Calculated properties

At the TASK level, C_O with added H near the a-SiO₂/a-InGaZnO₄ interface (within non-crystalline InGaZnO₄, 6.4 Å from interface no. 2) (remark: one site in one model; one charge is only metastable; includes a wider rearrangement of the stack; an unsure charge correction; its depth differs with its charge; the same calculation in HSE06 missed its lab check) shows an ε(+5/+4) − E_VBM, a-InGaZnO₄ of 3.58 eV.
At the HISS level, an O vacancy with added N near the interface of amorphous Al2O3 on amorphous InGaZnO4 (2.4 Å into the amorphous InGaZnO4 from interface 1) (remark: one site in one model; a metastable level in HSE06; the glass itself may hold the carrier; the defect moves or rebonds away from this site; includes a wider rearrangement of the stack; the same calculation in HSE06 missed its lab check) shows an ε(+5/+4) − E_VBM, a-InGaZnO₄ of 2.71 eV.